Simulation summary

Compound; Space group; System; Method; Remark; Result
B2 ScAl; Pm-3m; (211) surface; r2SCAN meta-GGA; -; vacuum work function 3.46 eV
PdCo15Mg16Ge16; I-42m; -; r2SCAN meta-GGA; -; "rigidity modulus 46 GPa; modulus of elasticity 116 GPa"
Zn4Zr3Mg; Im-3m; -; r2SCAN meta-GGA; -; atomic volume 18.2 A^3/atom
Al4Ni15V; P4/m; pair: Al V; PET-OMATPES, in a cluster expansion on structures that the potential relaxed and DFT didn't; not scaled to DFT; "proportion of anti-site defects at 1000 K (MLIP-based CE, DFT-scaled) 80 %; E_ord (MLIP-CE, scaled to DFT) 4 meV atom⁻¹"
GaZr2N; P6_3/mmc; dilute limit of C doping; r2SCAN meta-GGA; -; "E_sol(C_N) -1.81 eV; E_sol(C_N) at the solubility limit -0.16 eV; volume change per C atom substituting for N 3.0 Å3"
Ni4Fe; I4/m; -; r2SCAN meta-GGA; -; bulk modulus B 210 GPa
CuIr2; P-3m1; -; r2SCAN meta-GGA; -; "rigidity modulus 146 GPa; modulus of elasticity 375 GPa"
Zr2TiO6; Pbcn; (010) surface; r2SCAN meta-GGA; -; γ_surf 1.29 J m-2
Na6TlSr18Ru5O36; P-3; -; r2SCAN meta-GGA; -; atomic volume 14.2 A^3/atom
Al2Mn3Ge; Cmmm; -; r2SCAN meta-GGA; -; "specific surface energy of the easiest face in its most favourable termination 0.79 J m-2; work function of the most stable termination of the lowest-energy surface 4.18 eV"
NbAlSr2O6; Fm-3m; -; r2SCAN meta-GGA; -; formation energy per atom -3.29 eV/atom
Ga9Ru5Sm2; I4/mmm; (001) slab; RPA, on RPBE's structures; -; E_ads^RPA(CO) -2.42 eV